Computed values

According to r2SCAN meta-GGA, an O atom (bonded to 3 In; 3.30 Å from the defect) at an O vacancy (charge 0; the missing O was bonded to 1 In and 2 Ga; nearest metals Ga at 1.7 Å, Ga at 2.0 Å, In at 2.4 Å, In at 2.9 Å and Ga at 3.7 Å) in indium gallium oxide (amorphous, 2 In per 1 Ga) (remark: such values missed their lab check; a learned potential made the glass; it may ionize in a larger cell) has a quadrupole coupling C_Q of ¹⁷O of 4.99 MHz and a field-gradient asymmetry η of 0.80.
At the r2SCAN meta-GGA level, an O atom (bonded to 1 In and 2 Ga; 3.22 Å from the defect) at an O vacancy (charge +2; the missing O was bonded to 1 In and 2 Ga; nearest metals In at 2.1 Å, Ga at 2.2 Å, Ga at 2.4 Å, Ga at 3.0 Å and Ga at 3.7 Å) in amorphous In-Ga oxide (In:Ga = 1:2) (remark: such values missed their lab check; a learned potential made the glass; includes a lasting rearrangement of the glass) shows a quadrupole coupling C_Q of ¹⁷O of 4.54 MHz and a field-gradient asymmetry η of 0.41.
At the HSE06 on r2SCAN geometries level, an O atom (bonded to 1 In and 3 Zn; 3.65 Å from the defect) at an O vacancy with one H 2.3 Å away (charge -1; as H on metal; the missing O was bonded to 1 Ga and 3 Zn; the metals nearest to the vacant site are Ga at 1.5 Å, Zn at 1.7 Å, Zn at 1.7 Å, Zn at 2.6 Å and In at 3.4 Å) in amorphous In-Ga-Zn oxide (In:Ga:Zn = 1:3:6) (remark: such values missed their lab check; a learned potential made the glass; metals trap two of the electrons, and in HSE06 such forms are almost never as stable as charge +1) shows a quadrupole coupling C_Q of ¹⁷O of -2.38 MHz.
At the HSE06 on r2SCAN geometries level, an O atom (bonded to 3 Ga and 1 Zn; 2.61 Å from the defect) at an O vacancy holding one H (charge -1; as H on metal; the missing O was bonded to 3 Ga; nearest metals Ga at 1.7 Å, Ga at 1.8 Å, Ga at 2.2 Å, Zn at 2.9 Å and Ga at 3.1 Å) in gallium zinc oxide (amorphous, 2 Ga per 1 Zn) (remark: such values missed their lab check; a learned potential made the glass; metals trap two of the electrons; the sign means little, as η is near 1) shows a quadrupole coupling C_Q of ¹⁷O of 2.20 MHz.